Simulation summary

Calculations on C16H11ClO (P1) (-0.5% biaxial strain in the (001) plane) with rVV10 yield a directional harmonic mean hole mass ⟨1/m$_{h}$*⟩⁻¹ of 2.488 mₑ, an energy difference ΔE with respect to the unstrained lattice of 0.038 meV/atom and a ⟨σ$_{∥}$⟩ (tension positive) of -0.123 GPa. Calculations on C$_{18}$F$_{12}$ (C2/c, No. 15) with LDA yield a directional harmonic mean hole mass ⟨1/m$_{h}$*⟩⁻¹ of 5.942 mₑ. Calculations on Pb$_{4}$GeS$_{2}$Se$_{3}$ (R3m, No. 160) with r2SCAN yield a directional harmonic mean hole mass ⟨1/m$_{h}$*⟩⁻¹ of 0.154 mₑ. Calculations on PbZn$_{6}$S$_{7}$ (R3m, No. 160) with r2SCAN yield a directional harmonic mean hole mass ⟨1/m$_{h}$*⟩⁻¹ of 0.569 mₑ. With PBEsol, we obtain for Cs$_{2}$BaPb$_{2}$Te$_{4}$ (C2/m, No. 12) (+2.4% shear strain between [001] and [010]) a directional harmonic mean hole mass ⟨1/m$_{h}$*⟩⁻¹ of 0.992 mₑ, an energy difference ΔE with respect to the unstrained lattice of 0.497 meV/atom and a tangential stress of 0.166 GPa. With PBEsol, we obtain for Ba$_{2}$Sc$_{2}$O$_{5}$ (P4/mmm, No. 123) (at 9 GPa) (remark: doubtful) a directional harmonic mean hole mass ⟨1/m$_{h}$*⟩⁻¹ of 1.058 mₑ. With r2SCAN, we obtain for LiMg$_{2}$AlSe$_{4}$ (I$\bar{4}$, No. 82) (remark: doubtful) a directional harmonic mean hole mass ⟨1/m$_{h}$*⟩⁻¹ of 0.672 mₑ. With r2SCAN+D3(BJ), we obtain for SbS$_{2}$ (C2/m, No. 12) a directional harmonic mean hole mass ⟨1/m$_{h}$*⟩⁻¹ of 0.339 mₑ. With LDA, we obtain for MgPtO3 (P6322) a directional harmonic mean hole mass ⟨1/m$_{h}$*⟩⁻¹ of 2.518 mₑ. With SCAN, we obtain for YAuO$_{2}$ (P6$_{3}$/mmc, No. 194) (remark: doubtful) a directional harmonic mean hole mass ⟨1/m$_{h}$*⟩⁻¹ of 0.744 mₑ. With rVV10, we obtain for CCl$_{3}$F$_{3}$Ge (C2/m, No. 12) (on the lattice of CCl3F3Si) a directional harmonic mean hole mass ⟨1/m$_{h}$*⟩⁻¹ of 2.639 mₑ. Calculations on Cs2MgSi (Cmcm) with PBEsol yield a directional harmonic mean hole mass ⟨1/m$_{h}$*⟩⁻¹ of 0.622 mₑ, an arithmetic mean of the Voigt and Reuss shear moduli of 5.77 GPa, a VRH-averaged elastic modulus E of 15.12 GPa, a Poisson's ratio (Hill) of 0.310 and a longitudinal wave velocity of the polycrystalline aggregate of 2.525 km s⁻¹. With HSE06, we obtain for NdCu2BiO2Se2 (P4mm) (remark: doubtful) a directional harmonic mean hole mass ⟨1/m$_{h}$*⟩⁻¹ of 1.355 mₑ. Calculations on KZnCoH$_{6}$ (P312, No. 149) (at 20 GPa) with r2SCAN (remark: doubtful: the gap is so narrow that the bands may be inverted) yield a directional harmonic mean hole mass ⟨1/m$_{h}$*⟩⁻¹ of 0.766 mₑ. With LDA, we obtain for TeI4 (I41/amd) (-1.2% biaxial strain in the (001) plane) (remark: doubtful) a directional harmonic mean hole mass ⟨1/m$_{h}$*⟩⁻¹ of 1.684 mₑ. With r2SCAN, we obtain for CsAlS2 (C2/c) a directional harmonic mean hole mass ⟨1/m$_{h}$*⟩⁻¹ of 1.915 mₑ, an arithmetic mean of the Voigt and Reuss shear moduli of 8.68 GPa, a VRH-averaged elastic modulus E of 22.35 GPa, a Poisson's ratio (Hill) of 0.287 and a longitudinal wave velocity of the polycrystalline aggregate of 3.124 km s⁻¹. With r2SCAN+D3(BJ), we obtain for Ag$_{2}$ZrCl$_{6}$ (R$\bar{3}$, No. 148) (remark: doubtful) a directional harmonic mean hole mass ⟨1/m$_{h}$*⟩⁻¹ of 2.213 mₑ. With r2SCAN, we obtain for SiGe (P-6m2) (-0.75% biaxial strain in the (10-10) plane) a directional harmonic mean hole mass ⟨1/m$_{h}$*⟩⁻¹ of 0.197 mₑ, an energy difference ΔE with respect to the unstrained lattice of 1.652 meV/atom and a ⟨σ$_{∥}$⟩ (tension positive) of -1.544 GPa. Calculations on hexagonal zinc telluride (P6$_{3}$mc, No. 186) with PBEsol yield a directional harmonic mean hole mass ⟨1/m$_{h}$*⟩⁻¹ of 0.225 mₑ. In experiments on ZnTe (zincblende, F-43m), the hole mass is 0.6 m_e. With r2SCAN, we obtain for Mg$_{4}$SnSe$_{5}$ (R$\bar{3}$m, No. 166) a directional harmonic mean hole mass ⟨1/m$_{h}$*⟩⁻¹ of 0.678 mₑ. With PBEsol, we obtain for vacancy-ordered double perovskite rubidium chloroplatinate a directional harmonic mean hole mass ⟨1/m$_{h}$*⟩⁻¹ of 2.587 mₑ. Calculations on Pb$_{3}$P$_{2}$Se$_{6}$ (P$\bar{3}$, No. 147) (+1% uniaxial strain along [1-100]) with r2SCAN yield a directional harmonic mean hole mass ⟨1/m$_{h}$*⟩⁻¹ of 0.322 mₑ, an energy difference ΔE with respect to the unstrained lattice of 0.197 meV/atom and a uniaxial stress σ (positive in tension) of 0.238 GPa. Calculations on C$_{4}$H$_{4}$FN$_{3}$O (P2$_{1}$/c, No. 14) (at 6 GPa) with rVV10 (remark: doubtful: the cell isn't fully relaxed) yield a directional harmonic mean hole mass ⟨1/m$_{h}$*⟩⁻¹ of 3.975 mₑ. Calculations on Ge$_{6}$SSe$_{3}$Te$_{2}$ (P3m1, No. 156) (+2% biaxial strain in the (0001) plane) with r2SCAN (remark: doubtful) yield a directional harmonic mean hole mass ⟨1/m$_{h}$*⟩⁻¹ of 0.174 mₑ. With PBEsol, we obtain for Hf$_{2}$Pt$_{2}$GaBi (P$\bar{4}$m2, No. 115) a directional harmonic mean hole mass ⟨1/m$_{h}$*⟩⁻¹ of 0.419 mₑ, an arithmetic mean of the Voigt and Reuss shear moduli of 59.43 GPa, a VRH-averaged elastic modulus E of 157.2 GPa, a c$_{11}$ of 235.6 GPa and a c$_{12}$ of 91.17 GPa. Calculations on dicalcium germanate (I4/mmm, No. 139) (at 16 GPa) with vdW-DF-cx yield a directional harmonic mean hole mass ⟨1/m$_{h}$*⟩⁻¹ of 1.197 mₑ. Calculations on ordered In$_{0.75}$Al$_{0.25}$P$_{0.75}$As$_{0.25}$ (P3m1, No. 156) with TASK yield a directional harmonic mean hole mass ⟨1/m$_{h}$*⟩⁻¹ of 0.274 mₑ. Calculations on C6H10N4O (P-1) (at 0.5 GPa) with r2SCAN+rVV10 (remark: doubtful) yield a directional harmonic mean hole mass ⟨1/m$_{h}$*⟩⁻¹ of 5.398 mₑ. Calculations on Mg$_{2}$La$_{3}$AlO$_{8}$ (Amm2, No. 38) with r2SCAN (remark: doubtful) yield a directional harmonic mean hole mass ⟨1/m$_{h}$*⟩⁻¹ of 2.086 mₑ. With MS2, we obtain for KRuAlH$_{6}$ (P312, No. 149) (remark: doubtful) a directional harmonic mean hole mass ⟨1/m$_{h}$*⟩⁻¹ of 8.083 mₑ. Calculations on LiAg$_{2}$SbSe$_{4}$ (P$\bar{4}$2m, No. 111) with PBEsol yield a directional harmonic mean hole mass ⟨1/m$_{h}$*⟩⁻¹ of 0.837 mₑ, an arithmetic mean of the Voigt and Reuss shear moduli of 4.12 GPa, a VRH-averaged elastic modulus E of 10.87 GPa, a c$_{11}$ of 16.51 GPa and a c$_{12}$ of 10.41 GPa. Calculations on MgGa2Se2S2 (C2) (on the lattice of MgAl2Se2S2) with WC (remark: doubtful) yield a directional harmonic mean hole mass ⟨1/m$_{h}$*⟩⁻¹ of 0.837 mₑ.